Relaxed structures from a DFT study of Se on As's site at the As core of the 90° Shockley partial in GaAs (F-43m)

They can include metastable forms and reference structures, such as a clean host or a free molecule. Learned potentials proposed many of the starting structures, and made any amorphous part.

The defect in the dipole's cell (As287Ga288Se, charge -1), relaxed in r2SCAN:
576
Lattice="19.6274 -19.6999 0.0151 21.968 19.6999 -0.0305 0 0 16.0337" pbc="T T T"
As 22.622 -13.538 0.007
Ga 17.989 -12.72 0.006
As 10.977 -10.273 0.013
As 17.966 -10.258 0.008
As 24.88 -10.232 0.005
Ga 20.287 -9.438 0.008
As 20.326 -6.979 0.012
As 27.206 -6.985 0.011
Ga 22.643 -6.151 0.011
Ga 29.511 -6.207 0.025
Ga 8.602 -6.117 0.013
Ga 15.704 -6.148 0.002
As 29.578 -3.76 0.043
As 8.511 -3.66 0.014
As 15.835 -3.69 0
As 22.762 -3.694 0.016
Ga 3.82 -2.864 0.008
Ga 18.194 -2.874 0.009
Ga 25.078 -2.857 0.014
As 18.531 -0.429 0.009
As 25.365 -0.406 0.011
Ga 1.119 0.414 0.014
Ga 20.85 0.42 0
As 35.424 2.78 -0.015
As 21.133 2.869 0.008
As 28.1 2.867 0.022
As 14.357 3 -0.005
Ga 16.64 3.748 0.006
Ga 23.461 3.708 0.013
As 30.574 6.106 0.027
As 16.711 6.182 0.007
As 23.578 6.164 0.005
Ga 32.923 6.929 -0.013
Ga 19.005 6.988 0.001
Ga 25.905 6.986 0.012
As 12.135 9.42 -0.014
As 19.028 9.433 -0.002
As 25.946 9.445 -0.002
Ga 14.433 10.212 0.018
Ga 21.324 10.263 -0.008
Ga 28.274 10.264 0.005
As 14.412 12.649 0.047
As 21.289 12.715 -0.018
As 28.252 12.728 -0.012
Ga 16.701 13.456 -0.012
Ga 23.59 13.544 -0.019
Ga 18.869 16.789 -0.025
Ga 31.881 -3.022 0.146
As 3.461 -0.413 0.073
Ga 7.913 0.401 0.057
Ga 30.506 3.622 0.069
Ga 13.89 0.617 0.275
As 32.301 -0.623 0.476
Ga 11.645 0.611 1.307
As 34.695 -0.575 1.699
Ga 12.183 -6.055 1.942
As 12.247 -3.571 1.853
As 10.967 2.933 1.898
Ga 8.704 7.018 1.948
As 16.972 -16.823 1.995
Ga 19.276 -15.989 2.007
As 19.165 -13.536 2.008
As 26.046 -13.501 1.99
Ga 14.461 -12.758 2.009
Ga 21.471 -12.716 2.009
As 14.464 -10.272 2.006
As 21.439 -10.26 2.01
As 28.31 -10.25 1.993
Ga 30.621 -9.5 2.005
Ga 9.819 -9.397 2.022
Ga 16.798 -9.441 2.014
Ga 23.741 -9.43 2.012
As 30.618 -7.075 2.013
As 16.842 -6.971 2.022
As 23.772 -6.979 2.014
As 9.834 -6.903 2.012
Ga 19.179 -6.157 2.019
Ga 26.077 -6.168 2.012
As 5.035 -3.667 2.021
As 19.306 -3.697 2.028
As 26.168 -3.714 2.014
Ga 35.117 -2.98 1.968
Ga 21.641 -2.861 2.021
Ga 28.47 -2.915 2.026
Ga 14.689 -2.813 1.984
As 28.718 -0.46 1.983
As 21.922 -0.409 2.029
Ga 17.5 0.406 2.042
Ga 24.252 0.44 2.011
Ga 39.306 0.428 1.964
As 4.237 2.874 1.997
As 17.712 2.863 2.011
As 24.604 2.883 2.021
Ga 34.139 3.548 1.981
Ga 20.014 3.695 2.016
Ga 26.971 3.697 2.038
Ga 6.491 3.757 1.961
Ga 13.209 3.822 1.972
As 20.127 6.15 2.007
As 34.091 6.056 1.984
As 13.268 6.241 2.003
As 27.071 6.16 2.02
Ga 29.425 6.949 2.04
Ga 15.574 6.983 2.009
Ga 22.434 6.987 2.01
As 15.585 9.417 2.016
As 22.475 9.444 2
As 29.461 9.436 2.011
Ga 17.878 10.232 2.006
Ga 24.788 10.276 2.001
As 17.846 12.675 1.999
As 24.768 12.736 1.99
Ga 20.128 13.519 1.988
Ga 27.086 13.573 1.996
As 20.03 15.969 1.974
Ga 22.303 16.814 1.974
As 21.988 19.271 1.982
Ga 32.904 -6.282 2.091
Ga 7.355 -2.79 2.061
As 15.21 -0.402 2.067
Ga 4.657 0.426 2.062
As 31.683 2.746 2.089
As 32.872 -3.852 2.183
As 7.04 -0.336 2.202
Ga 31.016 0.344 2.326
As 11.758 -0.361 3.638
Ga 35.724 0.402 3.807
Ga 11.198 -2.752 3.914
As 38.114 -0.431 3.898
Ga 9.856 3.806 3.927
As 9.845 6.238 3.945
As 20.436 -16.823 4.011
Ga 22.727 -15.993 4.018
As 15.673 -13.548 4.008
As 22.617 -13.542 4.014
Ga 17.995 -12.722 4.011
Ga 24.908 -12.719 4.01
As 10.982 -10.269 4.021
As 17.972 -10.262 4.014
As 24.867 -10.272 4.013
Ga 27.163 -9.473 4.004
Ga 13.306 -9.394 4.002
Ga 20.291 -9.442 4.015
As 20.332 -6.984 4.018
As 27.163 -7.04 4.015
As 13.328 -6.904 3.983
Ga 29.473 -6.325 4.014
Ga 22.645 -6.153 4.017
Ga 15.684 -6.114 4.025
Ga 8.681 -6.004 4.024
As 29.466 -3.912 4.007
As 36.247 -3.758 3.991
As 22.765 -3.698 4.02
As 15.781 -3.647 4.038
As 8.709 -3.494 4.029
Ga 3.798 -2.874 4.014
Ga 18.163 -2.854 4.032
Ga 25.079 -2.869 4.017
As 3.459 -0.419 4.017
As 25.338 -0.416 4.016
Ga 1.143 0.423 3.993
Ga 27.646 0.403 3.966
As 28.137 2.832 4.04
As 35.413 2.846 3.971
As 14.28 2.87 3.963
As 21.14 2.871 4.023
As 7.572 3.001 3.991
Ga 16.577 3.678 4.008
Ga 23.467 3.713 4.023
Ga 37.747 3.691 3.964
As 16.681 6.131 4.011
As 23.588 6.172 4.014
Ga 32.938 6.935 3.997
Ga 12.137 7.021 4.006
Ga 18.981 6.955 4.01
Ga 25.917 7.003 4.016
As 12.133 9.447 4.013
As 19.017 9.405 4.004
As 25.969 9.47 4.005
Ga 14.444 10.196 4.026
Ga 21.313 10.248 4.003
Ga 28.303 10.307 4.006
As 21.283 12.702 3.992
As 28.312 12.79 3.994
Ga 16.697 13.491 3.997
Ga 23.581 13.534 3.991
As 23.473 15.987 3.98
Ga 18.866 16.818 3.959
As 18.505 -0.409 4.098
Ga 14.056 0.395 4.055
Ga 20.844 0.421 4.062
Ga 30.57 3.591 4.099
As 30.593 6.086 4.057
As 14.433 12.623 4.051
Ga 31.685 -3.043 4.189
Ga 8.076 0.613 4.288
As 31.168 -0.64 4.687
Ga 10.313 0.603 5.33
As 28.897 -0.607 5.803
As 34.836 -0.474 5.867
Ga 39.265 0.417 5.921
As 10.938 2.928 5.909
As 16.956 -16.828 6.006
Ga 19.268 -15.999 6.015
As 19.159 -13.542 6.02
As 26.043 -13.499 6.029
Ga 14.507 -12.709 6.014
Ga 21.467 -12.723 6.021
As 21.434 -10.266 6.022
As 28.311 -10.253 6.008
As 14.487 -10.239 6.004
Ga 30.614 -9.475 6.034
Ga 9.822 -9.398 6.025
Ga 16.818 -9.427 6.017
Ga 23.736 -9.439 6.016
As 16.86 -6.966 6.015
As 23.764 -6.988 6.023
As 30.611 -7.046 6.041
As 9.834 -6.905 6.026
Ga 19.194 -6.153 6.022
Ga 26.07 -6.192 6.022
Ga 12.181 -6.056 6.008
As 5.011 -3.695 6.01
As 19.325 -3.698 6.022
As 26.144 -3.745 6.027
As 12.235 -3.568 6.008
Ga 28.447 -3.01 5.996
Ga 21.662 -2.863 6.029
Ga 35.1 -2.939 5.981
Ga 7.317 -2.81 6.012
As 21.988 -0.416 6.044
Ga 24.308 0.44 6.038
As 4.231 2.881 6.012
As 17.687 2.861 6.022
As 24.615 2.886 6.027
Ga 13.228 3.718 5.976
Ga 20.003 3.685 6.021
Ga 26.973 3.702 6.014
Ga 34.237 3.679 6.016
Ga 6.495 3.76 6.02
As 20.12 6.143 6.016
As 34.154 6.145 6.001
As 13.254 6.168 5.997
As 27.074 6.164 6.019
Ga 8.708 7.008 5.968
Ga 15.556 6.953 6.014
Ga 22.428 6.979 6.014
Ga 29.422 6.97 6.033
As 15.581 9.392 6.024
As 22.471 9.436 6.007
As 29.459 9.449 6.014
Ga 17.873 10.22 6.002
Ga 24.784 10.265 6.006
As 17.85 12.665 5.989
As 24.758 12.722 5.995
Ga 20.127 13.528 5.99
Ga 27.073 13.552 5.991
As 20.023 15.985 5.969
Ga 22.302 16.827 5.978
As 21.992 19.286 5.96
Ga 32.914 -6.294 6.065
As 32.889 -3.866 6.113
Ga 14.646 -2.784 6.065
As 6.76 -0.399 6.095
Ga 4.48 0.418 6.054
Ga 17.32 0.416 6.094
As 31.909 2.813 6.115
As 14.927 -0.333 6.21
Ga 32.598 0.426 6.341
As 10.203 -0.387 7.639
Ga 10.822 -2.775 7.914
Ga 35.942 0.373 7.864
Ga 9.87 3.777 7.93
As 20.426 -16.825 8.025
Ga 22.718 -15.994 8.027
As 15.677 -13.539 8.023
As 22.621 -13.536 8.027
Ga 17.998 -12.714 8.028
Ga 24.904 -12.674 8.021
As 10.985 -10.259 8.034
As 17.972 -10.252 8.027
As 24.881 -10.229 8.023
Ga 13.318 -9.421 8.014
Ga 20.293 -9.434 8.028
Ga 27.186 -9.426 8.012
As 20.334 -6.974 8.032
As 27.211 -6.979 8.027
As 13.361 -6.946 7.992
Ga 29.517 -6.19 8.043
Ga 8.603 -6.117 8.031
Ga 15.711 -6.142 8.023
Ga 22.653 -6.147 8.032
As 36.254 -3.802 7.964
As 8.512 -3.659 8.033
As 15.841 -3.685 8.02
As 22.782 -3.687 8.036
As 29.577 -3.734 8.039
Ga 3.82 -2.862 8.025
Ga 18.202 -2.869 8.032
Ga 25.107 -2.858 8.034
As 18.545 -0.425 8.036
As 25.524 -0.415 7.976
As 38.244 -0.442 7.955
Ga 1.115 0.417 8.035
Ga 20.871 0.418 8.034
Ga 27.917 0.427 7.963
As 35.44 2.812 8.004
As 7.627 2.883 8.001
As 21.137 2.869 8.027
As 28.184 2.868 7.995
As 14.354 3.001 8.013
Ga 23.465 3.707 8.025
Ga 37.749 3.7 7.998
Ga 16.636 3.751 8.024
As 30.601 6.108 8.03
As 9.838 6.212 7.968
As 16.708 6.184 8.024
As 23.579 6.163 8.021
Ga 32.943 6.948 8.011
Ga 12.135 6.991 8
Ga 19.001 6.99 8.017
Ga 25.908 6.982 8.021
As 12.132 9.424 8.014
As 19.027 9.434 8.012
As 25.948 9.443 8.013
Ga 14.439 10.19 8.027
Ga 21.322 10.266 8.008
Ga 28.274 10.268 8.016
As 14.426 12.62 8.047
As 21.289 12.719 7.997
As 28.252 12.731 8.003
Ga 16.704 13.459 7.988
Ga 23.59 13.548 7.998
As 23.486 16.002 7.985
Ga 18.87 16.795 7.975
As 3.458 -0.412 8.091
Ga 7.913 0.402 8.075
Ga 30.594 3.622 8.072
Ga 31.899 -3.033 8.168
Ga 13.885 0.619 8.295
As 32.487 -0.647 8.578
Ga 11.642 0.612 9.326
As 34.74 -0.619 9.739
As 12.247 -3.57 9.871
As 10.965 2.933 9.916
As 16.969 -16.827 10.027
Ga 19.273 -15.99 10.032
As 19.165 -13.536 10.031
As 26.046 -13.497 10.009
Ga 14.465 -12.758 10.031
Ga 21.472 -12.713 10.03
As 14.468 -10.271 10.026
As 21.445 -10.256 10.03
As 28.308 -10.243 10.014
Ga 30.613 -9.481 10.031
Ga 9.822 -9.395 10.043
Ga 16.802 -9.438 10.034
Ga 23.748 -9.423 10.032
As 16.849 -6.968 10.041
As 23.786 -6.969 10.034
As 30.609 -7.049 10.046
As 9.835 -6.901 10.031
Ga 19.188 -6.152 10.038
Ga 26.092 -6.152 10.032
Ga 12.184 -6.054 9.961
As 5.033 -3.667 10.038
As 19.324 -3.691 10.047
As 26.201 -3.695 10.04
Ga 35.147 -3.033 9.983
Ga 21.667 -2.855 10.041
Ga 28.512 -2.9 10.049
Ga 14.69 -2.812 10.002
As 22.007 -0.408 10.034
As 28.822 -0.446 10.049
Ga 24.38 0.426 10.01
Ga 39.277 0.42 9.987
As 4.238 2.876 10.015
As 17.712 2.867 10.028
As 24.629 2.878 10.019
Ga 34.15 3.542 10.019
Ga 20.014 3.699 10.03
Ga 26.992 3.679 10.019
Ga 6.491 3.76 9.979
Ga 13.207 3.822 9.991
As 27.082 6.149 10.017
As 34.099 6.053 10.007
As 13.268 6.241 10.022
As 20.126 6.154 10.023
Ga 8.703 7.023 9.968
Ga 15.574 6.983 10.028
Ga 22.433 6.989 10.023
Ga 29.428 6.96 10.034
As 15.585 9.415 10.036
As 22.474 9.446 10.015
As 29.461 9.443 10.018
Ga 17.876 10.234 10.016
Ga 24.788 10.276 10.015
As 17.844 12.676 10.005
As 24.766 12.735 10.006
Ga 20.125 13.522 10.001
Ga 27.084 13.572 10.012
As 20.023 15.972 9.982
Ga 22.296 16.817 9.987
As 21.969 19.272 9.996
Ga 32.92 -6.34 10.09
Ga 7.353 -2.79 10.078
As 15.209 -0.4 10.083
Ga 4.654 0.427 10.081
Ga 17.499 0.41 10.058
As 31.69 2.785 10.126
As 32.918 -3.928 10.155
As 7.038 -0.336 10.219
Ga 31.103 0.384 10.261
As 11.756 -0.362 11.654
Ga 11.196 -2.752 11.931
As 38.094 -0.449 11.926
Ga 9.855 3.807 11.944
As 20.439 -16.823 12.031
Ga 22.73 -15.989 12.037
As 15.658 -13.571 12.031
As 22.623 -13.535 12.033
Ga 17.983 -12.733 12.033
Ga 24.915 -12.703 12.028
As 10.983 -10.276 12.04
As 17.969 -10.27 12.032
As 24.883 -10.251 12.032
Ga 13.303 -9.399 12.022
Ga 20.29 -9.442 12.034
Ga 27.179 -9.436 12.025
As 20.34 -6.983 12.036
As 27.196 -6.991 12.038
As 13.328 -6.907 12.001
Ga 15.684 -6.115 12.041
Ga 22.656 -6.144 12.038
Ga 8.679 -6.003 12.041
As 36.261 -3.79 12.014
As 22.793 -3.688 12.041
As 8.707 -3.495 12.046
Ga 3.792 -2.876 12.03
Ga 18.167 -2.852 12.043
As 3.451 -0.42 12.031
Ga 35.676 0.305 12
Ga 1.132 0.421 12.008
As 35.387 2.773 12.007
As 14.281 2.87 11.978
As 21.148 2.871 12.029
As 7.573 3.002 12.008
Ga 16.577 3.682 12.025
Ga 23.479 3.707 12.026
Ga 37.715 3.663 11.997
As 16.681 6.136 12.031
As 9.845 6.239 11.962
As 23.592 6.167 12.022
Ga 32.936 6.925 12.02
Ga 12.136 7.024 12.023
Ga 18.98 6.96 12.026
Ga 25.922 6.994 12.02
As 19.014 9.41 12.02
As 12.132 9.45 12.028
As 25.97 9.463 12.015
Ga 14.445 10.194 12.049
Ga 21.311 10.25 12.019
Ga 28.302 10.304 12.019
As 21.278 12.704 12.008
As 28.311 12.788 12.01
Ga 16.702 13.474 12.013
Ga 23.577 13.534 12.007
As 23.466 15.987 11.995
Ga 18.867 16.808 11.98
Ga 29.499 -6.221 12.051
As 29.535 -3.776 12.067
As 15.784 -3.647 12.052
Ga 25.116 -2.853 12.051
As 18.521 -0.409 12.1
As 25.44 -0.405 12.054
Ga 14.054 0.396 12.069
Ga 20.868 0.419 12.051
Ga 27.781 0.434 12.082
As 28.119 2.874 12.055
Ga 30.508 3.654 12.106
As 30.579 6.126 12.058
As 14.434 12.617 12.077
Ga 31.824 -3.056 12.152
Se 32.148 -0.611 12.23
Ga 8.075 0.613 12.304
Ga 10.312 0.603 13.347
Ga 39.253 0.396 13.943
As 10.939 2.928 13.925
As 16.951 -16.843 14.026
Ga 19.26 -16.004 14.032
As 19.158 -13.545 14.037
As 26.045 -13.496 14.044
Ga 14.46 -12.76 14.031
Ga 21.467 -12.719 14.037
As 14.466 -10.275 14.02
As 21.441 -10.26 14.039
As 28.315 -10.247 14.024
Ga 30.615 -9.463 14.044
Ga 9.819 -9.4 14.042
Ga 16.8 -9.448 14.032
Ga 23.745 -9.423 14.033
As 16.851 -6.982 14.029
As 23.783 -6.968 14.042
As 9.833 -6.907 14.042
Ga 19.187 -6.161 14.036
Ga 12.179 -6.058 14.024
Ga 26.092 -6.148 14.045
As 5.008 -3.698 14.025
As 19.32 -3.704 14.034
As 12.234 -3.569 14.023
Ga 21.657 -2.866 14.038
Ga 35.188 -2.907 14.024
Ga 7.314 -2.811 14.028
As 34.716 -0.541 14.03
As 21.977 -0.418 14.044
Ga 24.293 0.44 14.034
As 4.234 2.881 14.028
As 17.692 2.861 14.034
As 24.603 2.887 14.041
Ga 34.151 3.536 14.035
Ga 13.23 3.716 13.991
Ga 20.009 3.685 14.03
Ga 6.497 3.762 14.036
As 34.099 6.049 14.02
As 20.122 6.144 14.029
As 13.256 6.166 14.01
As 27.065 6.174 14.037
Ga 8.709 7.013 13.983
Ga 15.555 6.958 14.036
Ga 22.433 6.976 14.027
As 22.471 9.433 14.021
As 29.455 9.453 14.032
Ga 17.873 10.221 14.024
Ga 24.785 10.26 14.019
As 17.846 12.664 14.015
As 24.757 12.718 14.009
Ga 20.123 13.526 14.011
Ga 27.072 13.548 14.008
As 20.019 15.979 13.994
Ga 22.296 16.824 13.998
As 21.988 19.282 13.979
As 30.618 -7.032 14.055
Ga 32.915 -6.265 14.085
As 32.944 -3.842 14.142
As 26.205 -3.691 14.06
Ga 28.516 -2.877 14.081
Ga 14.645 -2.784 14.078
As 6.758 -0.4 14.109
As 28.895 -0.438 14.103
Ga 4.478 0.417 14.067
Ga 17.323 0.416 14.097
As 31.708 2.779 14.108
Ga 26.953 3.716 14.051
Ga 29.412 6.976 14.055
As 15.579 9.399 14.051
As 14.93 -0.333 14.22
Ga 31.291 0.346 14.346
As 10.204 -0.387 15.655
Ga 10.822 -2.775 15.93
Ga 35.95 0.344 15.869
Ga 9.871 3.776 15.945
As 20.429 -16.828 16.038
Ga 22.719 -15.996 16.041
As 15.666 -13.548 16.036
Ga 24.903 -12.675 16.036
Ga 13.309 -9.432 16.027
Ga 27.183 -9.431 16.028
As 13.356 -6.954 16.006
As 36.259 -3.816 16.02
As 38.257 -0.451 15.995
Ga 27.688 0.433 16.016
As 7.629 2.883 16.016
Ga 37.725 3.692 16.002
As 9.84 6.211 15.981
Ga 12.138 6.988 16.011
As 23.486 15.998 16.002
